Heusler BiPd2Y, (111) surface, outermost layer a half-occupied layer of Bi, subsurface Pd
functional: DFT (r2SCAN)
tensile surface stress averaged over directions: 1.5 N/m

NiO10P2V2 (P21/c), (010) surface, outermost layer a half-occupied layer of O, subsurface V
functional: r²SCAN+U
tensile surface stress averaged over directions: -0.3 N/m

zirconium silicon selenide (ZrSiSe) (P4/nmm), (001) surface, outermost layer Se, subsurface Zr
functional: DFT (r2SCAN)
tensile surface stress averaged over directions: 1.8 N/m

Rh2Sr13 (P-1), (132) surface, outermost layer 2 Sr, subsurface Sr9Rh2
functional: DFT (r2SCAN)
tensile surface stress averaged over directions: 0.3 N/m

InNi2Pr (Pmma), (001) surface, outermost layer In, subsurface Pr
functional: DFT (r2SCAN)
tensile surface stress averaged over directions: 0.7 N/m

S4Ti3 (P63/m), (30-31) surface, outermost layer S (out of TiS2), subsurface TiS (out of TiS2) and S
functional: DFT (r2SCAN)
tensile surface stress averaged over directions: 0.3 N/m

Heusler Cu2GaSc, (100) surface, outermost layer a half-occupied layer of Cu, subsurface ScGa
functional: DFT (r2SCAN)
tensile surface stress averaged over directions: 1.4 N/m

β′-AlNi2Ti, (110) surface, outermost layer AlNi2Ti, subsurface AlNi2Ti
functional: DFT (r2SCAN)
tensile surface stress averaged over directions: 2.8 N/m

Ca3Cu2O5 (Immm), (001) surface, outermost layer O, subsurface Ca
functional: DFT (r2SCAN)
tensile surface stress averaged over directions: 2.2 N/m

Sb3AsTe6 (P21/m), (10-2) surface, ending in Te over Te and Te
functional: r²SCAN+rVV10
tensile surface stress averaged over directions: 0.1 N/m

Bi6In2Sr5 (Pbam), (100) surface, outermost layer Bi (out of SrBi), subsurface Sr (out of SrBi2), In, Sr, Bi, SrBi, 2 Bi (out of SrBi2), Sr (out of SrBi) and In
functional: r²SCAN+rVV10
tensile surface stress averaged over directions: 0.3 N/m

AgTaO3 (P4/mbm), (100) surface, ending in O over AgTaO
functional: DFT (r2SCAN)
tensile surface stress averaged over directions: 3.2 N/m

Sb2Sc3Te (Immm), (001) surface, outermost layer a half-occupied layer of ScTe, subsurface Sb
functional: r²SCAN+rVV10
tensile surface stress averaged over directions: 0.8 N/m

CuIr2O6 (P42/mnm), (100) surface, ending in 3 O over CuIr2
functional: DFT (r2SCAN)
tensile surface stress averaged over directions: 1.8 N/m

SrNi2Ge2 (I4/mmm), (103) surface, ending in Ni over Ge
functional: DFT (r2SCAN)
tensile surface stress averaged over directions: -0.7 N/m

B2 GaRu, (110) surface, outermost layer GaRu, subsurface GaRu
functional: DFT (r2SCAN)
tensile surface stress averaged over directions: 3.5 N/m

YZn12 (I4/mmm), (110) surface, ending in half a plane of Zn over 2 Zn and 2 Zn
functional: DFT (r2SCAN)
tensile surface stress averaged over directions: 2.0 N/m

GeSiZr4 (P4/mcc), (100) surface, outermost layer a half-occupied layer of Ge, subsurface Zr
functional: DFT (r2SCAN)
tensile surface stress averaged over directions: 2.1 N/m

LaO9Ta3 (Pnma), (001) surface, outermost layer 2 Ta, subsurface O
functional: DFT (r2SCAN)
tensile surface stress averaged over directions: 2.3 N/m

Ge2N2Sr3 (P21/m), (100) surface, outermost layer Ge, subsurface Sr
functional: DFT (r2SCAN)
tensile surface stress averaged over directions: 0.1 N/m

CCe3I5 (P-1), (011) surface, outermost layer I, subsurface I, I, Ce, Ce and CeI
functional: DFT (r2SCAN)
tensile surface stress averaged over directions: 0.0 N/m

Cu4Se3Tl (P4/mmm), (100) surface, outermost layer a half-occupied layer of Cu2Se2, subsurface TlCu2Se
functional: DFT (r2SCAN)
tensile surface stress averaged over directions: 0.0 N/m

Ag3S2Se2Sn (C2), (100) surface, outermost layer a half-occupied layer of Ag, subsurface Se
functional: r²SCAN+rVV10
tensile surface stress averaged over directions: 0.2 N/m

Ge2HoMn2 (I4/mmm), (103) surface, outermost layer Mn, subsurface Ge
functional: DFT (r2SCAN)
tensile surface stress averaged over directions: 1.2 N/m

As2Ba2Cr3O2 (I4/mmm), (100) surface, outermost layer As2Ba2Cr3O2, subsurface As2Ba2Cr3O2
functional: DFT (r2SCAN)
tensile surface stress averaged over directions: 0.1 N/m

KAs4O6(N3) (P6/mmm), (0001) surface, ending in half a plane of K over 3 O
functional: DFT (r2SCAN)
tensile surface stress averaged over directions: -0.5 N/m

NiO5Ti2 (Cmcm), (110) surface, outermost layer 2 O, subsurface O
functional: r²SCAN+U
tensile surface stress averaged over directions: 1.5 N/m

As4Ca3Ge2 (P21/c), (10-1) surface, outermost layer Ge, subsurface Ge and CaAs2
functional: DFT (r2SCAN)
tensile surface stress averaged over directions: 0.6 N/m

CaNi3 (R-3m), (10-11) surface, outermost layer a half-occupied layer of Ca, subsurface Ni
functional: DFT (r2SCAN)
tensile surface stress averaged over directions: 2.2 N/m

BIr6Zr2 (Fm-3m), (110) surface, outermost layer 2 Ir, subsurface Zr2Ir2B
functional: DFT (r2SCAN)
tensile surface stress averaged over directions: 3.4 N/m

Sc5Rh4Si10 (P4/mbm), (100) surface, ending in half a plane of ScSi2 over Rh, Si, Sc, Si, Si, Sc, Si, Rh, Rh, Si, Sc, Si, Si, Sc, Si, Rh, ScSi2 and Rh
functional: DFT (r2SCAN)
tensile surface stress averaged over directions: 1.6 N/m

CaGa4 (I4/mmm), (101) surface, outermost layer a half-occupied layer of Ca, subsurface Ga
functional: DFT (r2SCAN)
tensile surface stress averaged over directions: 1.0 N/m